Calculations on Ni diffusion along the Σ9 (221)[1-10] symmetric tilt grain boundary in fcc Al with RPBE (remark: the same calculation in r2SCAN missed its lab check) yield a segregation energy relative to the most stable site in bulk Al (negative = favourable) of -0.67 eV.